Calculated properties

antimony interstitial in amorphous W₃₆Si₁₄N₅₀, initially placed in the largest voids and relaxed, averaged over sites | PBEsol on r2SCAN geometries (remark: not checked against measurements; a learned potential made the glass; the glass settled further at some sites) | solution energy (against bulk Sb): 0.89 eV